Computed values

In the lab, Sr (fcc, Fm-3m) shows a Young's modulus of 16 GPa and a Poisson's ratio of 0.28 (polycrystal). In the lab, Sr (α (A1), Fm-3m) shows a shear modulus of 6.03 GPa (298 K). With r2SCAN+rVV10, we obtain for body-centered cubic strontium an electronic density of states near the Fermi level (within about 0.2 eV) of 1.526 states/eV per atom, a mean magnitude of the group velocity on the Fermi surface of 2.960 10⁵ m/s, a Voigt–Reuss–Hill shear modulus of 4.82 GPa, a VRH Young's modulus of 12.64 GPa and a Poisson's ratio (Hill) of 0.310. Calculations on Zr3Pd3Al2Ga (Amm2, orthorhombic) with LDA yield an electronic density of states near the Fermi level (within about 0.2 eV) of 0.454 states/eV per atom. Calculations on Cu4Ag3Sn3 (P3m1) (-4.5% biaxial strain in the (0001) plane) with revTPSS yield an electronic density of states near the Fermi level (within about 0.2 eV) of 0.372 states/eV per atom. Calculations on SnVS4 (R3m, rhombohedral) with r2SCAN+D3(BJ) yield an electronic density of states near the Fermi level (within about 0.2 eV) of 0.199 states/eV per atom, a spin polarization near EF of 55.34 % and a largest local magnetic moment (spin contribution) of 1.237 μB. Calculations on TiNb2Cu (P4mm, tetragonal) with MS-B86bl yield an electronic density of states near the Fermi level (within about 0.2 eV) of 0.933 states/eV per atom and a mean magnitude of the group velocity on the Fermi surface of 3.461 10⁵ m/s. With r2SCAN+D3(BJ), we obtain for NbPt2S4Te2 (C2/m, monoclinic) an electronic density of states near the Fermi level (within about 0.2 eV) of 0.537 states/eV per atom. With MS-B86bl, we obtain for MoPt7 (P-6m2, hexagonal) an electronic density of states near the Fermi level (within about 0.2 eV) of 1.222 states/eV per atom. With mBEEF, we obtain for D022 NbPd3 (I4/mmm) (at 4 GPa) an electronic density of states near the Fermi level (within about 0.2 eV) of 0.424 states/eV per atom and a mean magnitude of the group velocity on the Fermi surface of 4.865 10⁵ m/s.